DFT results

With DFT (r2SCAN), we obtain for Cu3PTe4 [I-42m] (+2% biaxial strain in the (100) plane) a density of electronic states g(E) within roughly 0.2 eV on either side of the Fermi level of 0.171 states/eV per atom, an energy relative to the unstrained structure of 4.342 meV/atom and a mean in-plane normal stress in the tension-positive convention of 1.367 GPa.

Calculations on Sn<sub>4</sub>GePb<sub>7</sub> [Cm] with WC yield an atomic volume of 38.2 Å3/atom.

Calculations on Zr<sub>3</sub>VO<sub>8</sub> [Pm-3m] (at 4 GPa) with hybrid DFT (HSE06) yield a magnetization M of 0.08 μB per atom.

Calculations on příbramite (CuSbSe2) [Pnma] (+1.5% biaxial strain in the (001) plane) with hybrid DFT (HSE06) yield a calculated smallest valence-to-conduction band gap at the same k-point of 1.229 eV.

With revPBE+D3(BJ), we obtain for LiF<sub>2</sub>H [R-3m] (-2% biaxial strain in the (0001) plane) an atomic volume of 8.5 Å3/atom.

With hybrid DFT (HSE06), we obtain for Ba<sub>3</sub>ZrTi<sub>2</sub>O<sub>9</sub> [P4mm] (+2.25% biaxial strain in the (001) plane) a calculated smallest valence-to-conduction band gap at the same k-point of 3.229 eV.

Calculations on ZrVN<sub>2</sub> [P4/mmm] with DFT (PBE) (remark: doubtful) yield a degree of spin polarisation around E<sub>F</sub> of 43.13 % and a largest on-site spin moment of 1.088 μB.

With vdW-DF2, we obtain for Li<sub>3</sub>Zn [Fm-3m] a density of electronic states g(E) within roughly 0.2 eV on either side of the Fermi level of 0.451 states/eV per atom, a ⟨v<sub>F</sub>⟩ of 7.488 10⁵ m/s, a G<sub>VRH</sub> of 8.04 GPa, a VRH Young's modulus of 21.74 GPa, an elastic tensor component C<sub>11</sub> of 27.65 GPa and an elastic tensor component C<sub>12</sub> of 22.80 GPa.

With DFT (PBEsol), we obtain for HfZrO4 [I-42m] a calculated band gap of 4.19 eV.

Calculations on TlBiI<sub>4</sub> [Cmmm] with PET-OMAD-S (machine-learned potential) yield an atomic volume of 46.2 Å3/atom.

Calculations on Co<sub>2</sub>AuCu<sub>3</sub>Sn<sub>6</sub> [P312] (+3.6% uniaxial strain along [11-20]) with DFT (PBEsol) (remark: doubtful) yield an energy relative to the unstrained structure of 7.050 meV/atom.

Calculations on cubic LaAlO<sub>3</sub> [Pm-3m] (+0.8% biaxial strain in the (001) plane) with r2SCAN+rVV10 (remark: doubtful) yield a hole effective mass m<sub>h</sub>* harmonically averaged over directions of 0.901 m₀.

Measurements on unstrained PbS (Fm-3m) find a bulk modulus of 52.8 GPa. Calculations on PbS [Fm-3m] (on the lattice of PbSe) with rev-vdW-DF2 yield a bulk modulus B of 35 GPa.

Calculations on Li<sub>2</sub>ZnTiH<sub>8</sub> [P-1] with DFT (PBEsol) (remark: doubtful) yield a hole effective mass m<sub>h</sub>* harmonically averaged over directions of 1.240 m₀.

With PET-MAD-S 1.6 (machine-learned potential), we obtain for W<sub>2</sub>GeSi [P-6m2] (remark: without LO-TO splitting) a maximum zone-center phonon frequency (no LO-TO splitting) of 452 cm^-1.

Calculations on AlB<sub>3</sub>As<sub>4</sub> [Pmm2] with revTPSS yield a calculated band gap of 0.78 eV.